Computed values

When Bi2RuVO6 [P4/mmm] (at 4 GPa) is calculated with vdW-DF-C09, the DOS within ~0.2 eV of E$_F$ is 0.617 states/eV per atom, the spin polarization near E$_F$ is 50.48 % and the largest local magnetic moment (spin contribution) is 0.875 Bohr magnetons.

We ran rVV10 on Sn$_4$S$_2$TeSe [Pm, #6] and found that its frequency of the lowest Γ-point optical mode (negative values denote imaginary frequencies) is 29.59 cm-1.

We ran GGA-PBEsol on HfMoO4 [Cmmm] and found that its DOS within ~0.2 eV of E$_F$ is 0.330 states/eV per atom, its spin polarization near E$_F$ is 98.30 % and its largest local magnetic moment (spin contribution) is 1.693 Bohr magnetons.

When a freestanding sheet of cadmium chloride is calculated with HSE06@PBE, the electron affinity is 3.83 eV.